monoclinic TaHf2TiSe8 (space group No. 10), tellurium incorporated on the selenium sublattice (Te_Se) (site 2 of 4), on 1 of 16 sublattice sites; HSE06+D3(BJ); density of electronic states g(E) within roughly 0.4 eV on either side of the Fermi level 0.267 states/eV per atom